{"compound": "AlGa6P6As", "space_group": "R3m, #160", "system": "neutral Ga vacancy (site 4 of 6), supercell size: 42 atoms, reference: pure elements", "method": "SevenNet-0 (machine-learned potential)", "formation enthalpy [eV]": 2.12}